First-principles data

[r2SCAN with the gap of HSE06, with independent particles] LaSiTe3 in P21/c, No. 14: max. principal optical refractive index extrapolated to zero photon energy = 2.99, E_0 (Wemple-DiDomenico model) = 4.4 eV
[r2SCAN with the gap of HSE06, with independent particles] stishovite (SiO2): max. principal optical refractive index extrapolated to zero photon energy = 1.79, E_0 (Wemple-DiDomenico model) = 16.2 eV